We ran transition-state theory on rev-vdW-DF2 with r2SCAN+rVV10's prefactor on Zn on 1L 1T-PtSe2 (one adsorbed atom) (remark: the same calculation in r2SCAN+rVV10 missed its lab check on barriers; only a scale, as the barrier is under 3 kT) and found that its site-to-site jump frequency per path along the easiest direction at 25 °C is 1.9e+12 s⁻¹, its site-to-site jump frequency per path along the easiest direction at 100 °C is 2.3e+12 s⁻¹, its site-to-site jump frequency per path along the easiest direction at 250 °C is 2.9e+12 s⁻¹ and its site-to-site jump frequency per path along the easiest direction at 400 °C is 3.3e+12 s⁻¹.

We ran rev-vdW-DF2 on the band of the Si-O stretch of OH bonded to Si (mixed with the bend of OH bonded to Si; motion of the slab's own bonds; one mode per cell) at the reacting site after the step O-H* + Hf(NMe2)4 → O-Hf(NMe2)3* + HNMe2 on Si0.5Ge0.5(100), dimers OH-terminated on Si and H-terminated on Ge, alternating sides along the row (1.2 nm² surface cell) (remark: one random arrangement of the alloy; the product may have lower forms) and found that its mean length of the bonds involved in the stretch is 1.680 Å.